- Pb₂Hf in P4/nmm, no. 129: DFT-PBEsol (remark: doubtful: the cell is unstable against strain in DFT) elastic stiffness c11 95.93 GPa, elastic stiffness c12 70.98 GPa, elastic stiffness c13 59.33 GPa, elastic stiffness c33 107.5 GPa, elastic stiffness c44 -60.47 GPa
- Mg₅CaSe₆ in C2/m, no. 12: DFT-PBEsol bulk modulus B0 62 GPa
- Ga₂CrO₄ in P3̄m1, no. 164: vdW-DF2 (remark: doubtful: it includes the strain energy of another functional's geometry) ΔEf -1.9 eV per atom
- Na2SnBr4 in Cmmm: DFT-HSE06 computed Eg (direct) 3.611 eV